Calculated properties

Crystal	Space group	Case	Theory	Remark	Result
Al2Cu	C2/c	-	DFT (r2SCAN)	-	electron-phonon coupling constant λ 0.385; electrons' mean free path at 300 K 13.53 nm
Ag7Cu	Fm-3m	-	DFT (r2SCAN)	-	electron-phonon coupling constant λ 0.172; electrons' mean free path at 300 K 37.52 nm
ScZrAl4	F-43m	constrained to the ScZrGa4 lattice	DFT (PBEsol)	-	electron-phonon coupling constant λ 0.104; electrons' mean free path at 300 K 15.99 nm
FeB-type titanium monosilicide	Pnma	-	DFT (r2SCAN)	-	electron-phonon coupling constant λ 0.120; electrons' mean free path at 300 K 15.68 nm
PtGe2	Fm-3m	-	DFT (r2SCAN)	doubtful: two programs disagree under PBEsol	electron-phonon coupling constant λ 0.694
Sc3S4	I4/mmm	under biaxial strain of +1.6% in the (100) plane	DFT (PBEsol)	-	electron-phonon coupling constant λ 0.267; electrons' mean free path at 300 K 8.997 nm
NiAl7	Fm-3m	-	DFT (r2SCAN)	-	electron-phonon coupling constant λ 0.480; electrons' mean free path at 300 K 9.148 nm
W2Ru5Cu	Amm2	-	DFT (r2SCAN)	-	electron-phonon coupling constant λ 0.364; electrons' mean free path at 300 K 5.257 nm